DFT results

tau-MnAl (P4/mmm) was studied in AM05, where its cell volume per atom equals 12.7 A^3/atom.
InAl4N2As3 (I-4m2) was studied in PET-OMAD-S (machine-learned potential), where its cell volume per atom equals 17.7 A^3/atom.
Within r²SCAN, Rb2Hg2TeSe (C2/m) is found to have a cell volume per atom of 43.6 A^3/atom.
Within PET-OMat-S (machine-learned potential), Hf3FeAl4 (P4/mmm) is found to have a cell volume per atom of 17.0 A^3/atom.
Within GGA-PBEsol, BeHg4S3Te2 (R3m) is found to have a cell volume per atom of 26.3 A^3/atom.
Within SCAN, wurtsalt ZnZrN2 is found to have a cell volume per atom of 12.3 A^3/atom.
Within PET-OMat-S (machine-learned potential), YbRu2P2 (I4/mmm) is found to have a cell volume per atom of 15.4 A^3/atom.
Au3BiS4 (I-42m) was studied in HISS, where its cell volume per atom equals 24.0 A^3/atom.
TaMo5 (Cmmm) was studied in EAM (force field), where its cell volume per atom equals 15.9 A^3/atom.
Cd2SnGeN4 (I-4) was studied in GGA-PBEsol, where its cell volume per atom equals 14.2 A^3/atom.
NaLi2BiI6 (R3) was studied in GGA-PBEsol, where its cell volume per atom equals 34.4 A^3/atom.
KLiZrF6 (P312) was studied in GGA-PBEsol, where its cell volume per atom equals 16.1 A^3/atom.